Simulation summary

orthorhombic FePt₂SbO₈ (Immm, orthorhombic)
functional: r2SCAN+U
density: 8.75 g/cm³
energy above competing phases: 9 meV/atom

Ni2Be2P (P3m1)
functional: r2SCAN
density: 5.40 g/cm³
energy above competing phases: 22 meV/atom
cohesive energy: 4.49 eV/atom
states at Fermi level: 0.23 per eV per atom